Simulation summary

PBEsol gives the neutral C interstitial in Y3N2 [R-3m] (35-atom cell) an average DOS within approximately ±0.4 eV of the Fermi level of 0.526 states/eV per atom.
LDA gives a slab model of the (101) surface of Pt4Ag (about 10 Å thick ({531} on the underlying cubic axes)) a calculated band gap of 0.0 eV.
rev-vdW-DF2 gives a Cl atom occupying a S lattice site (next to 2 Hg and 2 Zn) in HgZn5S3Se3 [Pm] (1 in 6) a calculated maximum gap around the Fermi energy of 0.790 eV and a calculated highest occupied to lowest unoccupied eigenvalue gap of 0.000 eV.
r2SCAN+rVV10 gives FeCo3Ga4 [P4/mmm] a magnetic moment per atom of 0.5 μB/atom.
LDA gives a neutral Fe-site vacancy (13-fold site) in Fe6Ge2P [P-62m] (27-atom cell, from the pure elements) (remark: doubtful: it includes the strain energy of another functional's geometry) an E_form of 0.6 eV.
vdW-DF-C09 gives NbSe2 [P63/mmc] an average DOS within approximately ±0.4 eV of the Fermi level of 0.621 states/eV per atom.
HSEsol gives Zr4NbN4 [I4/m] a calculated band gap of 0.0 eV.
vdW-DF3-opt2 gives a (100) slab of BaSnNb2O8 [C2/m] (9.0 Å film) a calculated band gap of 1.5 eV.
PBEsol predicts that FeCo6NiPd [Cm] has a cell volume per atom of 11 Å^3/atom.
r2SCAN gives a P atom occupying an O lattice site in BaB2GeO6 [R-3] (1 in 24) a total magnetic moment per cell of 1 μ_B and a largest single-site spin moment (m_max) of 0.307 μ_B.
HSE06 predicts that the (110) surface of inverse Heusler Mn2CoGa [F-43m] (6.0 Å film) has a magnetic moment per atom of 2.2 μB/atom.
PET-OMat-S (machine-learned potential) gives W3Ir [Pm-3n] a vL (polycrystal) of 4.733 km/s, a polycrystalline transverse sound velocity of 2.382 km/s and a θD from the mean sound velocity of 316.8 K.